DFT results

the reaction Ir(MeCp)(chd)* → Ir(cyclo[C(CH2)CHCHCHCH])(chd)* + H* on Ir(111) precovered with 5.6 CO per nm², 1.61 nm² cell, chd: 1,3-cyclohexadiene by optB88-vdW//rev-vdW-DF2 (remark: the same calculation in rev-vdW-DF2 missed its lab check on clean surfaces' barriers; includes a transfer of charge that depends on the cell, and is probably overstated) => transition-state energy relative to the adsorbed reactant 0.84 eV
reaction Ru(tmm)(CO)3* → Ru(tmm)(CO)2* + CO* on Al-terminated RuAl(100) precovered with 16.1 H per nm², 1.61 nm² cell, tmm: trimethylenemethane by RPBE//rev-vdW-DF2 => transition-state energy relative to the adsorbed reactant 0.50 eV, transition-state level on the energy profile, with the gas-phase reactant as zero 0.16 eV, coverage-induced shift of the transition-state energy from its clean-surface value, both relative to the gas phase -0.34 eV
the reaction MoO2(acac)2* → MoO2(acac)* + acac* on Mo(110) precovered with 9.1 CO per nm², 1.75 nm² cell, acac: acetylacetonate by optB88-vdW//rev-vdW-DF2 (remark: the same calculation in rev-vdW-DF2 missed its lab check on clean surfaces' barriers; DFT didn't follow the whole path) => transition-state energy relative to the adsorbed reactant 1.47 eV, transition-state level on the energy profile, with the gas-phase reactant as zero -2.47 eV, coverage-induced shift of the transition-state energy from its clean-surface value, both relative to the gas phase 3.44 eV
reaction Ru(acac)2(CO)2* → Ru(CH3C(O)CHC(CH2)O)(acac)(CO)2* + H* on Ru(0001) precovered with 3.8 NH per nm², 1.59 nm² cell, acac: acetylacetonate by rev-vdW-DF2 (remark: this method missed its lab check on clean surfaces' barriers) => transition-state energy relative to the adsorbed reactant 0.18 eV, coverage-induced shift of the transition-state energy from its clean-surface value, both relative to the gas phase 0.70 eV
CH2N(CH)CH2CH2N* → CHN(CH)CH2CH2N* + H* on Co/Si-terminated CoSi2(110) by rev-vdW-DF2 (remark: this method missed its lab check) => transition-state energy relative to the adsorbed reactant 0.53 eV
splitting of adsorbed Ta(CH3) into adsorbed Ta(CH2) and one hydrogen adatom on the nitrogen-terminated (10-11) plane of epsilon-phase TaN by r²SCAN+rVV10//rev-vdW-DF2 (remark: the same calculation in rev-vdW-DF2 missed its lab check) => transition-state energy relative to the adsorbed reactant 0.47 eV
Mo(NH)(CO)4* dissociation to Mo(NH)(CO)3* + CO* on β-Mo2N(001) (Mo/N termination) by RPBE//rev-vdW-DF2 (remark: an earlier saddle may be higher) => transition-state energy relative to the adsorbed reactant 0.31 eV
the reaction HCOOH* → CHOH* + O* on Rh(211) precovered with 2.8 CH2CHCH2 per nm², 1.07 nm² cell by r²SCAN+rVV10//rev-vdW-DF2 (remark: the same calculation in rev-vdW-DF2 missed its lab check on clean surfaces' barriers; the barrier may be too high, as the path starts above the reactants' lowest state; the layer rearranges into a higher form than its reference, and a lower one may exist; the slab's lower magnetic state isn't used) => transition-state energy relative to the adsorbed reactant 1.04 eV, transition-state level on the energy profile, with the gas-phase reactant as zero 0.25 eV, coverage-induced shift of the transition-state energy from its clean-surface value, both relative to the gas phase 0.51 eV
the reaction Hf(NH2)F3* → HfF3* + NH2* on Hf/N-terminated HfN(100) by rev-vdW-DF2 (remark: this method missed its lab check) => transition-state energy relative to the adsorbed reactant 1.21 eV
the reaction Ni(CO)* → Ni* + CO* on Al-terminated Ni2Al3(10-11) by rev-vdW-DF2 (remark: this method missed its lab check) => transition-state energy relative to the adsorbed reactant 0.95 eV
reaction MoH2Cp2* → MoHCp2* + H* on Si-terminated tetragonal MoSi2(112) precovered with 6.1 Cl per nm², 1.65 nm² cell by optB88-vdW//rev-vdW-DF2 (remark: the same calculation in rev-vdW-DF2 missed its lab check on clean surfaces' barriers; the surface itself rearranges; includes a transfer of charge that depends on the cell, and is probably overstated; the layer rearranges into a higher form than its reference, and a lower one may exist; the search may have missed a lower arrangement of the layer; may include a further rebuilding of the surface; getting through the layer probably has a higher barrier) => transition-state energy relative to the adsorbed reactant 0.54 eV
the reaction cyclo[CH(CH2CH3)CH2CH2CH2CH2]* → cyclo[C(CH2CH3)CH2CH2CH2CH2]* + H* on Al-terminated NiAl(100) by r²SCAN+rVV10//rev-vdW-DF2 (remark: the same calculation in rev-vdW-DF2 missed its lab check; further bonds break past the saddle) => transition-state energy relative to the adsorbed reactant 1.22 eV, transition-state level on the energy profile, with the gas-phase reactant as zero 0.69 eV
chlorine loss from adsorbed Ti(CH3)Cl2 (Ti(CH3)Cl2* → Ti(CH3)Cl* + Cl*) on the Si/Ti-terminated C54-TiSi2(131) slab with bulk axes a < b < c by r²SCAN+rVV10//rev-vdW-DF2 (remark: the same calculation in rev-vdW-DF2 missed its lab check) => transition-state energy relative to the adsorbed reactant 0.88 eV
CH2OH* → HCHO* + H* on the Al-terminated D0₂₃ ZrAl3(110) surface by optB88-vdW//rev-vdW-DF2 (remark: the same calculation in rev-vdW-DF2 missed its lab check) => transition-state energy relative to the adsorbed reactant 0.83 eV
the reaction SiH3CH3* → CH3* + SiH3* on Ru/Si-terminated CsCl-type RuSi(110) precovered with 3.1 PF3 per nm², 0.97 nm² cell by rev-vdW-DF2 (remark: this method missed its lab check on clean surfaces' barriers; it may split as it lands; the surface itself rearranges) => transition-state energy relative to the adsorbed reactant 1.23 eV
reaction Ni(iPr-amd)2* → Ni(CH3CH(CH3)NC(CH2)NCH(CH3)CH3)(iPr-amd)* + H* on Ni/Si-terminated NiSi(111) precovered with 7.8 Ni per nm², 1.54 nm² cell, iPr-amd: N,N'-diisopropylacetamidinate by RPBE//rev-vdW-DF2 (remark: the surface itself rearranges; close to its periodic image, so may depend on the cell's size) => transition-state energy relative to the adsorbed reactant 0.85 eV, transition-state level on the energy profile, with the gas-phase reactant as zero 0.33 eV
reaction Al(N(CH3)3)* → Al* + N(CH3)3* on Al/Cu-terminated θ-CuAl2(101) by r²SCAN+rVV10//rev-vdW-DF2 (remark: the same calculation in rev-vdW-DF2 missed its lab check) => transition-state energy relative to the adsorbed reactant 0.86 eV
the reaction Co(acac)3* → Co(CH3C(O)CHC(CH2)O)(acac)2* + H* on Co/Si-terminated CoSi(100) precovered with 14.1 Si per nm², 1.56 nm² cell, acac: acetylacetonate by rev-vdW-DF2 (remark: this method missed its lab check on clean surfaces' barriers; the surface itself rearranges) => transition-state energy relative to the adsorbed reactant 1.08 eV, transition-state level on the energy profile, with the gas-phase reactant as zero 0.26 eV, coverage-induced shift of the transition-state energy from its clean-surface value, both relative to the gas phase 1.70 eV
reaction Rh(acac)3* → Rh(CH3C(O)CC(CH3)O)(acac)2* + H* on Al/Rh-terminated RhAl(110), acac: acetylacetonate by rev-vdW-DF2 (remark: this method missed its lab check; the barrier may be far too high, as the path may not begin at the reactant's lowest pose) => transition-state energy relative to the adsorbed reactant 1.23 eV, transition-state level on the energy profile, with the gas-phase reactant as zero -0.32 eV
reaction SiH3N(CH3)2* → N(CH3)2* + SiH3* on Si-terminated IrSi(011) (axes b < a < c) precovered with 7.6 Si per nm², 1.57 nm² cell by optB88-vdW//rev-vdW-DF2 (remark: the same calculation in rev-vdW-DF2 missed its lab check on clean surfaces' barriers) => transition-state energy relative to the adsorbed reactant 0.39 eV, transition-state level on the energy profile, with the gas-phase reactant as zero -0.63 eV
reaction Cu(acac)2* → Cu(acac)* + acac* on Al/Cu-terminated η2-CuAl(001) (axes b < c < a), acac: acetylacetonate by RPBE//rev-vdW-DF2 (remark: it probably has a faster way to split; the top lies below the separated reactants or products) => transition-state energy relative to the adsorbed reactant -0.05 eV, transition-state level on the energy profile, with the gas-phase reactant as zero -2.34 eV
fragmentation of Co(0001)-bound BN(C(CH3)(NCH3))(CH3) into adsorbed atomic boron and adsorbed N,N'-dimethylacetamidinate (Me-amd), Me-amd: N,N'-dimethylacetamidinate by RPBE//rev-vdW-DF2 => transition-state energy relative to the adsorbed reactant 1.97 eV